* Ba₂WO₃F₄ in Cc, no. 9: DFT-r2SCAN highest polar longitudinal optical phonon frequency 975 cm⁻¹
* BaCa2Si3O9 in P-1: DFT-r2SCAN highest polar longitudinal optical phonon frequency 1113 cm⁻¹
* ScWO₄ in Cmmm, no. 65: r2SCAN+U and HSE06 highest polar longitudinal optical phonon frequency 868 cm⁻¹
* TiF₄ in P1̄, no. 2: r2SCAN and r2SCAN+rVV10 highest polar longitudinal optical phonon frequency 850 cm⁻¹
* Cd₃ZnSe₄ in P4̄3m, no. 215: r2SCAN and r2SCAN+rVV10 highest polar longitudinal optical phonon frequency 221 cm⁻¹
* Na(C₂H₅O₂N)(NO₃) in Cc, no. 9: DFT-r2SCAN highest polar longitudinal optical phonon frequency 3428 cm⁻¹
* LaP₃O₉·3H₂O in P6̄, no. 174: DFT-r2SCAN highest polar longitudinal optical phonon frequency 3738 cm⁻¹
* Ba₃PdAl₁₀O₂₀ in C2/m, no. 12: DFT-r2SCAN highest polar longitudinal optical phonon frequency 986 cm⁻¹
* CuCr₄TiSe₈ in F4̄3m, no. 216: r2SCAN+U and HSE06 highest polar longitudinal optical phonon frequency 306 cm⁻¹
* Gd₃InO₆ in R3̄, no. 148: DFT-PBEsol highest polar longitudinal optical phonon frequency 583 cm⁻¹
* K2LiAlP2 in Ibam: DFT-r2SCAN highest polar longitudinal optical phonon frequency 435 cm⁻¹
* K2NiF4-type Rb₂CdCl₄: r2SCAN and r2SCAN+rVV10 highest polar longitudinal optical phonon frequency 293 cm⁻¹
* MgV₄O₁₀ in Amm2, no. 38: r2SCAN+U and HSE06 highest polar longitudinal optical phonon frequency 1121 cm⁻¹
* Cu2HgSiTeS3 in Cm: DFT-r2SCAN highest polar longitudinal optical phonon frequency 497 cm⁻¹
* 3R-CuAlO₂: DFT-r2SCAN highest polar longitudinal optical phonon frequency 881 cm⁻¹
* LiH₂PO₃ in Pna2₁, no. 33: DFT-r2SCAN highest polar longitudinal optical phonon frequency 2757 cm⁻¹
* melilite-type Sr₂MgGe₂O₇: DFT-r2SCAN highest polar longitudinal optical phonon frequency 869 cm⁻¹
* CdAs₂O₆ in P3̄1m, no. 162: DFT-r2SCAN highest polar longitudinal optical phonon frequency 773 cm⁻¹
* wurtzite BeO in P6₃mc, no. 186: DFT-r2SCAN highest polar longitudinal optical phonon frequency 1112 cm⁻¹; vs lab value: zone-centre LO phonon = 1095 cm⁻¹ (wurtzite, single crystal, E1)
* Cs₃AlGe₂O₇ in C2/c, no. 15: DFT-r2SCAN highest polar longitudinal optical phonon frequency 911 cm⁻¹
* Dy2B4O9 in P-1: DFT-r2SCAN highest polar longitudinal optical phonon frequency 1439 cm⁻¹
* Cu₄Mo₅O₁₇ in P1̄, no. 2: DFT-r2SCAN highest polar longitudinal optical phonon frequency 904 cm⁻¹
* BiAsN in Cm, no. 8: r2SCAN and r2SCAN+rVV10 highest polar longitudinal optical phonon frequency 2385 cm⁻¹
* RbCON₄H in P1̄, no. 2: DFT-r2SCAN highest polar longitudinal optical phonon frequency 2960 cm⁻¹